DFT results

formula	space group	system	functional	remark	result
amorphous InGaZnO4 of low density (5.53 g/cm³)	-	O atom (neighbours Ga at 1.86 Å (which has 4 O), Ga at 1.89 Å (3 O), Zn at 2.11 Å (3 O), Zn at 2.11 Å (4 O); 3.13 Å from the defect) at an O vacancy holding one H (charge -1; as H on metal; the missing O was bonded to 3 In and 1 Ga; nearest metals Ga at 1.9 Å, In at 2.6 Å, In at 2.7 Å, In at 3.1 Å and Ga at 3.2 Å)	LAK ΔSCF on r2SCAN geometries	not checked against measurements; a learned potential made the glass; metals trap two of the electrons, and in HSE06 such forms are almost never as stable as charge +1; includes a lasting rearrangement of the glass; without the cell's charged background, about 0.2 eV higher per unit of positive charge	O 1s core-level shift (CLS) from the mean O binding energy in the pristine film 0.56 eV
α-cristobalite SiO2(101) with 4.9 Si-CH3 per nm²	-	recoil ejection of H from the surface, kick along the outward normal to the H atom, which has 1 H-C bond to the surface and is outermost, 1.63 nm² cell at 0 K	r2SCAN meta-GGA	on a coarse k-mesh that may miss the band edges	theoretical slab band gap before the recoil 6.76 eV
C2H2 on Si-terminated h-MoSi2(10-11)	-	-	detailed balance with unit sticking on RPBE//rev-vdW-DF2	the same calculation in rev-vdW-DF2 missed its lab check on binding energies	log10 k_des(200 °C) in s⁻¹ -3.8; log10 k_des(300 °C) in s⁻¹ -0.1; log10 k_des(400 °C) in s⁻¹ 2.5
wurtzite GaN	P63mc	Li on Ga's site next to Si on Ga's site, charge -1, Cs symmetry, local vibrational mode: the 5th highest of 5 found about its light atoms, in a phonon gap	r2SCAN meta-GGA	its lab check passed, but had no case like this; further local modes may be missing	change in harmonic wavenumber when the defect's silicon-28 atom is replaced by silicon-30 -5.6 1/cm
4H-polytype SiC, (000-1) surface with bilayer steps, remaining dangling bonds terminated by H	-	reaction H2(g) + Cl* → H* + HCl(g) (exchange with a surface group; the two bonds swap partners) at a surface Si atom at a step's edge, next to an H-covered Si atom, in-plane cell area 2.62 nm²	r2SCAN+rVV10	not checked against measurements	energy of adsorption before reaction, with negative values for bound states -0.04 eV; energy of reaction between isolated reactants and isolated products 1.02 eV; energy change from separated reactants to products still adsorbed on the surface 0.74 eV; E_des of the gaseous product 0.28 eV
a free-standing (100) film of 6 cation layers cut from polar orthorhombic (Pca21) ZrO2	-	polar axis c, with 1 H2O taken up on each face per 26 Å² cell	HSE06 on r2SCAN+rVV10 geometries	not checked against measurements	energy above the monoclinic bulk (space group P21/c), with H2O referenced to the free molecule at 0 K 160.2 meV per cation; bulk energy of the parent phase with respect to monoclinic P21/c bulk 62.7 meV per cation
monoclinic HfO2	-	hafnium-site sodium, total spin moment of 1 μB in the 0 charge state and 0 μB in the -1 charge state, with a metastable structure in the 0 charge state	r2SCAN meta-GGA	the host also self-traps holes; from an extrapolated curve; such barriers missed their lab check, and real ones can be far lower	classical hole-capture energy barrier from the crossing of the configuration-coordinate curves, initial charge -1 0.13 eV; activation barrier for capture of a hole at charge -1, Marcus model 0.15 eV
β-Si3N4(0001) with mixed OH/NH termination (6.0 and 6.0 groups per nm², respectively)	-	reaction O-H* + Ru(dmpd)2 → O-Ru(dmpd)* + Hdmpd (Ru(dmpd)2 = bis(2,4-dimethylpentadienyl)ruthenium), simulation cell cross-section 1.50 nm²	optB88-vdW//r2SCAN+rVV10	not checked against measurements; the slab has a lower form	reaction energy to the adsorbed products, relative to the separated reactants -0.59 eV; ΔE, separated reactants → separated products 0.77 eV; annealed-surface reaction energy, separated reactants to separated products 0.61 eV; product desorption energy 1.36 eV
amorphous In-Ga-Zn-O (In:Ga:Zn = 3:1:1)	-	In atom (bonded to 6 O; 2.42 Å from the defect) at interstitial H (charge +1; as a hydroxyl; nearest metals In at 2.4 Å, In at 2.5 Å, In at 2.6 Å, Ga at 3.1 Å and In at 3.1 Å)	HSE06 on r2SCAN geometries	such values missed their lab check, which had only other elements; a learned potential made the glass; the sign means little, as η is near 1	C_Q(¹¹⁵In) 134 MHz
the gas-phase reaction RuOF → RuF + O	-	-	CCSD(T)//PBE0-D3(BJ)	not checked against measurements; the program warned about an electronic state; a ground state's spin is unsure; spin-orbit coupling is treated only roughly	molar enthalpy of reaction at 298 K 536.7 kJ mol⁻¹
Mo vacancy in freestanding monolayer 2H-MoSe2	-	-	HSE06 hybrid DFT	such values missed their lab check	(+1/0) CTL above the VBM 0.19 eV; (+1/0) CTL below the CBM 1.79 eV; ε(+1/0) vs. vacuum -5.54 eV; (0/−1) CTL above the VBM 1.00 eV; (0/−1) CTL below the CBM 0.98 eV; ε(0/-1) vs. vacuum -4.73 eV
RhSi	#198	substitutional N (N_Rh) in the off-centre configuration	DFT (PBEsol)	not checked against measurements; a host atom left its site as it relaxed	formation energy relative to the most stable N site in the extreme Rh-rich limit, where a native defect has zero formation energy 2.04 eV; formation energy relative to the most stable N site in the extreme Si-rich limit, where a native defect has zero formation energy 0.00 eV; formation energy above that of the most favorable N site, for chemical potentials at the middle of their allowed range 0.35 eV
α-AlF3	#167	chlorine interstitial	r2SCAN meta-GGA	-	Bader charge of the Cl atom in charge state +2 0.90 e; Bader charge of the Cl atom in charge state +1 0.42 e; Bader charge of the Cl atom in charge state 0 -0.08 e
Ag_i in amorphous SiO2	-	charge state +1, averaged over cells	r2SCAN+rVV10 on r2SCAN geometries	the same calculation in r2SCAN missed its lab check; a learned potential made the glass	activation barrier for moving 10 Å from the ground-state site 0.58 eV
TiI4 adsorbed on the (131) surface of C54-phase TiSi2 with mixed Si/Ti termination (lattice parameters a < b < c)	-	-	rev-vdW-DF2	some starts fell apart, so it may be short-lived	vibrational zero-point energy change accompanying adsorption 0.01 eV; Bader net charge Q_ads -0.69 e; ΔΦ_ads at an area of 1.11 nm² per adsorbate 0.13 eV; ω_max of the adsorbate (harmonic) 253 1/cm
Si	-	carbon-sulfur pair (C_Si–S_Si), charge +1, spin 1/2, about C3v symmetry, nucleus: Si with 1 C at 1.91 Å and 3 Si at 2.37 to 2.41 Å, 1.91 Å from the atom with the most spin, mean of 3 alike	r2SCAN on HSE06 geometries	sensitive to the k-mesh	Voronoi atomic spin population ρ -0.002 electrons
bare NiAl(110)	-	surface Al atom (bonded to 6 Ni and 4 Al, and to Ga of the adsorbate; level with the adsorbate-free surface's top heavy atom) beside reacted GaEt3 (split into C4H10Ga (on Al and Ni) and C2H5 (on Al and Ni)), coverage 1.08 per nm²	r2SCAN+rVV10	other products may be lower	Al-Ni bond length (min) 2.46 Å; maximum Al–Ni bond length 2.54 Å; Al-Al bond length (min) 2.84 Å; max. Al-Al bond distance 2.94 Å; Al–Ga bond length to the adsorbate 2.82 Å
C14 MgIr2	-	r²SCAN geometry	HSE06 + Boltzmann transport with a constant mean free path	not checked against measurements	transverse orbital magnetoresistance Δρ/ρ at Bλ = 100 T nm (averaged over three axes) 2.2 %; transverse orbital magnetoresistance Δρ/ρ at Bλ = 1000 T nm (averaged over three axes) 44 %; relative resistivity change from orbital motion in a longitudinal magnetic field, averaged over three axes at Bℓ = 100 T nm 1.0 %; relative resistivity change from orbital motion in a longitudinal magnetic field, averaged over three axes at Bℓ = 1000 T nm 15 %
reactant complex of the gas-phase reaction Al(CH3CH(CH3)O)(CH3)2 + Si(OH)(CH3)(OSiH3)2 → Al(OSi(CH3)(OSiH3)2)(CH3)2 + CH3CH(CH3)OH	-	singlet; second reactant: a molecular model of a silanol beside a methyl; surface modeled: a low-k organosilicate	r2SCAN-D4//ωB97X-D3(BJ)	not checked against measurements	H_rel (298 K, separated reactants as zero) -100.0 kJ mol⁻¹
the reactant complex of the gas-phase abstraction Cu(iPr-amd) + H → Cu(CH3CH(CH2)NC(CH3)NCH(CH3)CH3) + H2	-	doublet; iPr-amd: N,N'-diisopropylacetamidinate	ωB97X-D3(BJ)	-	carbon–hydrogen distance for the bond that the reaction cleaves 1.10 Å; Mayer bond index of the C-H bond that the reaction cleaves 0.96; H–H distance (bond formed in the reaction) 2.82 Å; H–H Mayer bond order (bond formed in the reaction) 0.00
Li-Ta co-doped wurtzite AlN with 12.5% Li and 12.5% Ta on the cation sites	-	σ = 0, single SQS configuration, Al36Li6Ta6N48	DFT-LDA	the same calculation in HSE06 missed its lab check	theoretical bandgap energy (counting any defect levels) 0.20 eV
AlN(10-10) slab with 3.2 HF per nm² adsorbed on its originally bare surface	-	0.93 nm^2 surface supercell	r2SCAN+rVV10	from a provisional projection	⟨ICOHP⟩ of intact Al–N back bonds, before modification, surface Al sites taking up 1 added F -6.41 eV; ⟨ICOHP⟩ of intact Al–N backbonds, after modification, surface Al with 1 added F -5.41 eV
single layer of WS2	-	recoil ejection of S from the surface, kick 25° from the outward normal at a random open azimuth to the S atom, which has 3 S-W bonds to the surface and is outermost, 1.39 nm² cell at 0 K, one trajectory after a recoil of 6.614 eV	r2SCAN molecular dynamics	-	instantaneous Ek of S in the surface-normal direction at 234.42 fs 0.08 eV
gaseous Ni(triaz)2	-	triaz: 1,3-diisopropyltriazenido	ωB97M(2)//PBE0-D3(BJ)	a ground state's spin is unsure	S–T gap (positive when the singlet is lower) 77.0 kJ mol⁻¹